Calculated properties

Q: What does rev-vdW-DF2 give for SiH2N(CH3)2 adsorbed on the Si-terminated TiSi(210) surface (b < c < a)?
A: The q_ads (Bader) is -0.39 e, the Δφ on adsorption at 0.97 nm² per adsorbate is -0.82 eV and the highest harmonic wavenumber of the adsorbate is 3017 cm-1.

Task: estimate the r²SCAN+rVV10 result for RuCpEt(CO)2 adsorbed on amorphous SiO2 with 4.1 OH per nm² (coverage 0.69 per nm², intact) (remark: one small patch, and a learned potential made the glass; the surface is metastable, as it has a lower form).
Answer: adsorbate net charge from Bader analysis 0.02 e and vacuum level shift ΔE_vac due to adsorption -0.36 eV

Q: What does rev-vdW-DF2 give for SiHOC(CH3)(CHC(CH3)(O))* on Si-terminated CoSi2(111)?
A: The q_ads (Bader) is -1.14 e, the Δφ on adsorption at 1.12 nm² per adsorbate is -0.53 eV and the highest harmonic wavenumber of the adsorbate is 3031 cm-1.

Q: What does r²SCAN+rVV10 give for hexafluorobutadiene adsorbed on bare Si(100), with buckled dimers (p(2×2)) (coverage 0.85 per nm², intact) (remark: some Bader basins are ill defined)?
A: The adsorbate net charge from Bader analysis is -2.62 e.